First-principles data

In2MnHf2S6 [C2/m]
functional: PBEsol
largest spin moment on one atom: 4.129 μB

NiTa2Cl12 [P-1], -3.6% uniaxial strain along [100]
functional: B1WC
largest spin moment on one atom: 1.578 μB

W2MnMgO8 [P2], parallel spins
functional: PBEsol+SOC
largest spin moment on one atom: 4.275 μB
largest orbital moment on one atom, in size: 0.011 μB

RuYbO3 [Pnma]
functional: HSE06
largest spin moment on one atom: 0.976 μB